Crystal & Space group & System & Theory & Remark & Defect density required to reduce the lattice thermal conductivity by 10% at room temperature [cm⁻³] & Defect density required to reduce the lattice thermal conductivity by 50% at room temperature [cm⁻³] \\
\hline
C & Fd-3m & I on C's site, charge +1, no free-carrier scattering & HSE06 (partly with r2SCAN force constants) + T-matrix and Boltzmann transport & the same calculation in r2SCAN missed its lab check on dopants that give free carriers; from a small supercell, whose images affect the defect strongly; the force constants are rough & 6.9e+17 & 1e+19 \\
corundum (alumina) & - & erbium-on-aluminum substitution, charge state 0, orientational average & PBEsol (partly with r2SCAN force constants) + T-matrix and Boltzmann transport & the same calculation in r2SCAN missed its lab check; may not be converged in the phonon mesh & 1.4e+19 & 2.7e+20 \\